## HfO₂(1̄11) (monoclinic, clean surface), C atom (bonded to 3 H and Si; one of 3 alike) of intact adsorbed SiMe3(NMe2), coverage 0.76 × 10¹⁴ cm⁻²
HSE06 ΔSCF on r2SCAN+rVV10 geometries results
remark: not checked against measurements
binding-energy offset of the C 1s XPS peak from that of C bonded to 3 H and one Si in gas-phase N-(trimethylsilyl)dimethylamine: 0.25 eV

## OH-terminated α-cristobalite SiO₂(101) bearing 4.9 single Si–OH groups per square nanometer, C atom (in C6H15HfN2; bonded to 3 H and N; one of 2 alike) of the adsorbed product of the step O-Hf(NEtMe)3* → O-Hf(NEtMe)(NMeCHMe)* + HNEtMe (earlier: Hf(NEtMe)4 binds at O-H and loses NEtMe as HNEtMe), coverage 0.61 × 10¹⁴ cm⁻²
HSE06 ΔSCF on r2SCAN+rVV10 geometries results
remark: not checked against measurements; the product may have lower forms
C 1s CLS referenced to C bonded to 3 H and N in free Hf(NMeEt)4, average of 4 like atoms: -0.29 eV

## pristine iridium (111) substrate, C atom (in C2H6N; bonded to 3 H and N; one of 2 alike) of the adsorbed product of the step Hf(NMe2)4 → Hf(NMe2)3* + NMe2*, coverage 0.98 × 10¹⁴ cm⁻²
r2SCAN ΔSCF on r2SCAN+rVV10 geometries results
remark: not checked against measurements; the product may have lower forms
core-level C 1s binding-energy shift (relative to C bonded to 3 H and N in gaseous Hf(NMe2)4, a mean over 8 such atoms, after adding the adsorbate-free surface's work function): -0.27 eV
initial-state part of the C 1s shift (relative to C bonded to 3 H and N in gaseous Hf(NMe2)4, a mean over 8 such atoms, after adding the adsorbate-free surface's work function): 2.21 eV
final-state (screening) part of the C 1s shift (relative to C bonded to 3 H and N in gaseous Hf(NMe2)4, a mean over 8 such atoms, after adding the adsorbate-free surface's work function): -2.48 eV

## OH-terminated amorphous Al₂O₃ (7.2 OH nm⁻²), C atom (in C2H5Zn; bonded to 2 H, C and Zn) of the adsorbed product of the step O-H* + ZnEt2 → O-ZnEt* + C2H6, coverage 0.90 × 10¹⁴ cm⁻²
PBEsol ΔSCF on r2SCAN+rVV10 geometries results
remark: not checked against measurements; one small patch, and a learned potential made the glass; the surface is metastable, as it has a lower form; the product may have lower forms
carbon 1s core-level binding energy shift relative to C with 2 H, C and Zn neighbours in gaseous diethylzinc: -0.13 eV

## pristine silver (111) substrate, C atom (in C2H6Al; bonded to 3 H and Al; one of 2 alike) of the adsorbed product of the step AlMe3 → AlMe2* + Me*, coverage 0.87 × 10¹⁴ cm⁻²
PBEsol ΔSCF on r2SCAN+rVV10 geometries results
remark: not checked against measurements; the product may have lower forms
ΔBE(C 1s) vs. C bonded to 3 H and Al in AlMe3(g) (adsorbate-free surface work function added): -1.70 eV

## bare Ge(100), with buckled dimers (p(2×2)), C atom (in C2H6N; bonded to 3 H and N; one of 2 alike) of the adsorbed product of the step Ti(NMe2)4 → Ti(NMe2)3* + NMe2*, coverage 0.78 per nm²
r2SCAN ΔSCF on r2SCAN+rVV10 geometries results
remark: not checked against measurements; the product may have lower forms
C 1s BE shift, ref. C bonded to 3 H and N in gaseous Ti(NMe2)4, averaged over 8 such atoms: -0.84 eV
initial-state part of the C 1s shift (relative to C bonded to 3 H and N in gaseous Ti(NMe2)4, a mean over 8 such atoms): 0.85 eV
final-state (screening) part of the C 1s shift (relative to C bonded to 3 H and N in gaseous Ti(NMe2)4, a mean over 8 such atoms): -1.69 eV

## 1 ML H(fcc)/Ru(0001), C atom (in C12H33HfN4, which has no bond to the surface; bonded to 2 H, N and C; C-N 1.46 Å, C-C 1.51 Å) of reacted Hf(NEtMe)4 (turned into C12H33HfN4 (with H from the slab, with no bond to the surface)), coverage 0.63 × 10¹⁴ cm⁻²
PBEsol ΔSCF on r2SCAN+rVV10 geometries results
remark: not checked against measurements; other products may be lower; the hole is probably overscreened in this small cell
core-level C 1s binding-energy shift (relative to C bonded to 2 H, N and C in gaseous Hf(NEtMe)4, after adding the adsorbate-free surface's work function): 0.14 eV

## 4H-SiC in P6₃mc, hexagonal, nearest-neighbor Sc(Si)–Oᵢ pair, 4H polytype, charge -3, on the Si site with 4 C at 1.88 to 1.89 Å, atom: C with 3 Si at 1.79 to 1.86 Å and 1 Sc at 2.17 Å, 2.2 Å from the defect
PBEsol ΔSCF on r2SCAN geometries results
remark: such values missed their lab check
C 1s binding energy shift with respect to the corresponding site in the pristine bulk: -2.45 eV
ΔE_B(C 1s) relative to the perfect-crystal C site average: -2.47 eV

## bare AlN(10-10), C atom (bonded to 3 H and C; one of 3 alike) of intact adsorbed GaEt3, coverage 1.08 per nm²
PBEsol ΔSCF on r2SCAN+rVV10 geometries results
remark: not checked against measurements; at best metastable, as a reacted form is lower
carbon 1s core-electron binding energy shift (ΔCEBE) relative to the C site bonded to 3 H and one C in gaseous Ga(C2H5)3: -0.24 eV

## bare GaN(10-10), C atom (bonded to 3 H and Ga; one of 3 alike) of intact adsorbed GaMe3, coverage 1.01 per nm²
r2SCAN ΔSCF on r2SCAN+rVV10 geometries results
remark: not checked against measurements; at best metastable, as a reacted form is lower
C 1s core-electron binding energy shift (ΔCEBE) from C attached to 3 H and one Ga in gaseous Me3Ga: -1.59 eV
initial-state C 1s core-level binding-energy shift (reference: C bonded to 3 H and Ga in gaseous GaMe3): 0.13 eV
final-state (screening) contribution to the C 1s core-level shift relative to C bonded to 3 H and Ga in gaseous GaMe3: -1.72 eV

## pristine molybdenum (110) substrate, C atom (bonded to H and 2 C, and to 2 Mo of the surface; C-C 1.48 to 1.52 Å, C-surface Mo 2.24 to 2.61 Å) of intact adsorbed CoCp2, coverage 0.89 × 10¹⁴ cm⁻²
PBEsol ΔSCF on r2SCAN+rVV10 geometries results
remark: not checked against measurements; partly dissociated, with a bond stretched by over 18%
shift in C 1s core ionisation energy (binding energy plus adsorbate-free surface work function) relative to carbon attached to 4 H in CH₄ gas: -1.87 eV

## SiO₂ on the {0001} faces of 4H-SiC, C atom (bonded to 4 Si at 1.91 to 1.94 Å; 3.1 Å from the defect's centre; 0.5 Å into the 4H-SiC from the interface at the C face (000-1) of 4H-SiC) at a C dangling bond (backed by three Si) with N in place of the C (charge 0; 0.9 Å into the 4H-SiC from the interface at the C face (000-1) of 4H-SiC) in a stack
HSE06 ΔSCF results
remark: atoms' shifts narrowly missed their lab check; one small model of the interface
C 1s CLS vs. the same atom with the defect absent: 0.11 eV

## ZrO₂(1̄11) (monoclinic, clean surface), C atom (bonded to 3 H and N; one of 2 alike) of intact adsorbed HNMe2, coverage 0.75 × 10¹⁴ cm⁻²
r2SCAN ΔSCF on r2SCAN+rVV10 geometries results
remark: not checked against measurements
C 1s XPS chemical shift relative to C bonded to 3 H and N in gaseous dimethylamine (HNMe2): -0.18 eV
initial-state part of the C 1s shift (relative to C bonded to 3 H and N in gaseous HNMe2): 1.11 eV
final-state (screening) part of the C 1s shift (relative to C bonded to 3 H and N in gaseous HNMe2): -1.29 eV

## pristine tungsten (110) substrate, C atom (in C5H13O2Si; bonded to 3 H and O; one of 2 alike) of reacted Si(nPr)(OMe)3 (split into C5H13O2Si (on W) and CH3O (on W)), coverage 0.67 × 10¹⁴ cm⁻²
r2SCAN ΔSCF on r2SCAN+rVV10 geometries results
remark: not checked against measurements; other products may be lower
core-level C 1s binding-energy shift (relative to C bonded to 3 H and O in gaseous Si(nPr)(OMe)3, a mean over 3 such atoms, after adding the adsorbate-free surface's work function): -0.88 eV
initial-state part of the C 1s shift (relative to C bonded to 3 H and O in gaseous Si(nPr)(OMe)3, a mean over 3 such atoms, after adding the adsorbate-free surface's work function): 1.50 eV
final-state (screening) part of the C 1s shift (relative to C bonded to 3 H and O in gaseous Si(nPr)(OMe)3, a mean over 3 such atoms, after adding the adsorbate-free surface's work function): -2.38 eV

## hydroxylated anatase TiO2(001), with 4.7 terminal OH per nm², C atom (bonded to 2 H, C and P) of intact adsorbed BuPO3H2, coverage 0.78 per nm²
PBEsol ΔSCF on r2SCAN+rVV10 geometries results
remark: not checked against measurements; the real surface's full reconstruction is left out
core-level C 1s binding-energy shift (relative to C bonded to 2 H, C and P in gaseous BuPO3H2): -0.24 eV

## a-Si₃N₄ with 4.3 F/nm² and 4.3 NH/nm², C atom (in C2H3O2; bonded to 2 O and C) of reacted acetic acid (split into C2H3O2 (on Si) and H (on N)), coverage 0.86 × 10¹⁴ cm⁻²
PBEsol ΔSCF on r2SCAN+rVV10 geometries results
remark: not checked against measurements; one small patch, and a learned potential made the glass; the surface is metastable, as it has a lower form; other products may be lower; less sure, as electrons probably drifted into a level that the hole pulls down
BE(C 1s) − BE(C 1s, C bonded to 2 O and C in AcOH gas): -1.30 eV